{"formula": "reaction Mo(N(CH3)2)4* → Mo(N(CH3)2)3* + N(CH3)2* on Si-terminated tetragonal MoSi2(112) precovered with 6.1 Cl per nm²", "case": "in-plane cell area 1.65 nm²", "xc": "harmonic transition-state theory on optB88-vdW//rev-vdW-DF2", "remark": "the same calculation in rev-vdW-DF2 missed its lab check on clean surfaces' barriers; the surface itself rearranges; includes a transfer of charge that depends on the cell, and is probably overstated; the layer rearranges into a higher form than its reference, and a lower one may exist; the search may have missed a lower arrangement of the layer; may include a further rebuilding of the surface; may be too fast, as any rise to the separated fragments isn't counted", "log10 of the forward rate coefficient in s⁻¹ at 200 °C": -14.4, "log10 of the forward rate coefficient in s⁻¹ at 300 °C": -10.7, "log10 of the forward rate coefficient in s⁻¹ at 400 °C": -8.0}
{"formula": "the reaction CHCNC* → CHC* + CN* on Al/Ir-terminated IrAl(110)", "xc": "harmonic transition-state theory on optB88-vdW//rev-vdW-DF2", "remark": "the same calculation in rev-vdW-DF2 missed its lab check on barriers", "log10 of the forward rate coefficient in s⁻¹ at 200 °C": 11.1, "log10 of the forward rate coefficient in s⁻¹ at 300 °C": 11.5, "log10 of the forward rate coefficient in s⁻¹ at 400 °C": 11.9, "log10 of the reverse rate coefficient in s⁻¹ per surface site at 300 °C, for unit coverages of the reacting species": 6.8}
{"formula": "bond scission of adsorbed Ti(C₆H₆)₂ that gives Ti(C₆H₆)* and C₆H₆* on the Al-terminated (110) surface of Al₃Ti", "xc": "harmonic transition-state theory on r²SCAN+rVV10//rev-vdW-DF2", "remark": "the same calculation in rev-vdW-DF2 missed its lab check on barriers; DFT didn't follow the whole path", "log10 of the forward rate coefficient in s⁻¹ at 200 °C": 6.4, "log10 of the forward rate coefficient in s⁻¹ at 300 °C": 7.6, "log10 of the forward rate coefficient in s⁻¹ at 400 °C": 8.5, "log10 of the reverse rate coefficient in s⁻¹ per surface site at 300 °C, for unit coverages of the reacting species": -4.7, "log10 of the reaction probability per incident gas molecule at 300 °C": -2.9}
{"formula": "the reaction Ru(acac)2(CO)2* + O* → Ru(CH3C(O)CHC(CH2)O)(acac)(CO)2* + OH* on Ru(10-15)", "case": "acac: acetylacetonate", "xc": "harmonic transition-state theory on rev-vdW-DF2", "remark": "this method missed its lab check on barriers; a lower path, on which other bonds change too, may exist", "common logarithm of the rate constant of the forward reaction in s⁻¹ per site, at 200 °C and unit coverages": -0.5, "common logarithm of the rate constant of the forward reaction in s⁻¹ per site, at 300 °C and unit coverages": 1.7, "common logarithm of the rate constant of the forward reaction in s⁻¹ per site, at 400 °C and unit coverages": 3.3, "log10 of the reverse rate coefficient in s⁻¹ per surface site at 300 °C, for unit coverages of the reacting species": -14.6}
{"formula": "Ir(C₂H₄)(CO)₃* dissociation into Ir(CO)₃* and C₂H₄* on Ir(111)", "xc": "harmonic transition-state theory on r²SCAN+rVV10//rev-vdW-DF2", "remark": "the same calculation in rev-vdW-DF2 missed its lab check on barriers; a ligand is bound by another atom than usual; an earlier saddle may be higher", "log10 of the forward rate coefficient in s⁻¹ at 200 °C": 3.7, "log10 of the forward rate coefficient in s⁻¹ at 300 °C": 5.5, "log10 of the forward rate coefficient in s⁻¹ at 400 °C": 6.8}
{"formula": "the reaction AlH(CH3)2* → Al(CH3)2* + H* on Al-terminated θ-CuAl2(001) precovered with 15.7 Al per nm²", "case": "1.46 nm² cell", "xc": "harmonic transition-state theory on RPBE//rev-vdW-DF2", "remark": "the surface itself rearranges", "log10 of the forward rate coefficient in s⁻¹ at 200 °C": 11.0, "log10 of the forward rate coefficient in s⁻¹ at 300 °C": 11.4, "log10 of the forward rate coefficient in s⁻¹ at 400 °C": 11.6, "log10 of the reverse rate coefficient in s⁻¹ per surface site at 300 °C, for unit coverages of the reacting species": 10.8, "log10 of the reaction probability per incident gas molecule at 300 °C": -0.4}
{"formula": "the reaction MoF3* → MoF2* + F* on Mo(111)", "xc": "harmonic transition-state theory on rev-vdW-DF2", "remark": "this method missed its lab check on barriers", "log10 of the forward rate coefficient in s⁻¹ at 200 °C": 11.0, "log10 of the forward rate coefficient in s⁻¹ at 300 °C": 11.3, "log10 of the forward rate coefficient in s⁻¹ at 400 °C": 11.5, "log10 of the reverse rate coefficient in s⁻¹ per surface site at 300 °C, for unit coverages of the reacting species": 10.8}
{"formula": "*RhCl(CO)₂ → *Rh(CO)₂ + *Cl on Rh(111) predosed with oxygen to 9.9 atoms nm⁻²", "case": "in-plane cell area 1.01 nm²", "xc": "harmonic transition-state theory on RPBE//rev-vdW-DF2", "remark": "the layer rearranges into a higher form than its reference, and a lower one may exist; the search may have missed a lower arrangement of the layer", "log10 of the forward rate coefficient in s⁻¹ at 200 °C": 5.3, "log10 of the forward rate coefficient in s⁻¹ at 300 °C": 6.7, "log10 of the forward rate coefficient in s⁻¹ at 400 °C": 7.6, "log10 of the reverse rate coefficient in s⁻¹ per surface site at 300 °C, for unit coverages of the reacting species": 10.0, "log10 of the reactive sticking probability at 300 °C, assuming no blocking by the layer": -8.5}